According to DFT (r2SCAN), an isolated sheet of PdTa2S5 (on the lattice of PdTa2Se5) has an electron affinity (EA) of 5.33 eV.
According to DFT-PBEsol, an isolated sheet of ordered W0.5Mo0.5S2 has an electron affinity (EA) of 5.64 eV.
At the PBE+D3 level, a sheet of BiPN2F2 shows an electron affinity (EA) of 2.77 eV.
According to HSEsol, an isolated sheet of molybdenum disulfide has an electron affinity (EA) of 4.19 eV.
According to HSE06@PBE, an isolated sheet of ordered InSe0.5S0.5 (remark: doubtful) has an electron affinity (EA) of 4.30 eV.
At the PBE0@PBE level, an isolated sheet of MgSn5O6 (remark: doubtful) shows an electron affinity (EA) of 1.74 eV.
According to DFT-PBEsol, an isolated sheet of AsSbSeTe2 (remark: doubtful) has an electron affinity (EA) of 4.16 eV.
At the PBE+U level, an isolated sheet of FeGaO2Br2 (on the lattice of FeGaO2Cl2) (remark: doubtful) shows an electron affinity (EA) of 4.62 eV.
At the DFT-PBE level, a sheet of MoWS2Te2 (remark: doubtful) shows an electron affinity (EA) of 3.22 eV.
According to DFT-PBE, an isolated sheet of Sb2Se2Te (+3% biaxial strain in its plane) (remark: doubtful) has an electron affinity (EA) of 4.78 eV.
At the PBEsol+D3 level, an isolated sheet of arsenic trisulfide (-2% uniaxial strain in its plane, at right angles to a shortest lattice vector) shows an electron affinity (EA) of 3.66 eV.
According to HSEsol, an isolated sheet of BiGe2SbS5 (+2.25% biaxial strain in its plane) (remark: doubtful) has an electron affinity (EA) of 5.26 eV.